Compound  System  Theory  Shortest Mo_mol···Mo_surf contact [angstrom]  Nearest-neighbour distance from the molecule's O to surface Mo [angstrom]  z-position of the precursor Mo relative to the top heavy atom of the undisturbed layer [angstrom]  net molecular charge in the adsorbed state (Bader partitioning) [e]
clean Mo(110) surface  MoOCl4 adsorbed on a full inhibitor layer of trimethoxy(propyl)silane (bound by Si(nPr)(OMe)3 → SiC5H13O2* + CH2O* + ½ H2; 2.0 per nm²), lateral cell area: 1.54 nm²  r²SCAN+rVV10  2.79  2.02  -3.3  -2.41